DFT results

crystal; symmetry; theory; result
triclinic SrAs₂SeS₃; P1; r2SCAN meta-GGA; "arithmetic mean of the Voigt and Reuss shear moduli 8.40 GPa; E_VRH 22.17 GPa; ΔH_mix relative to SrAs₂S₄ (P1) and SrAs₂Se₄ (P1) -2.175 meV/atom; Poisson's ratio ν_H in the Hill approximation 0.320; longitudinal wave speed c_L in a polycrystal 3.001 km s⁻¹; aggregate shear-wave velocity V_S 1.544 km s⁻¹"
InAlSe2; R3m; PET-OMat-S (machine-learned potential); "arithmetic mean of the Voigt and Reuss shear moduli 23.41 GPa; E_VRH 59.97 GPa; elastic constant C11 82.25 GPa; elastic constant C12 30.73 GPa; elastic constant C13 25.42 GPa; elastic constant C33 82.42 GPa"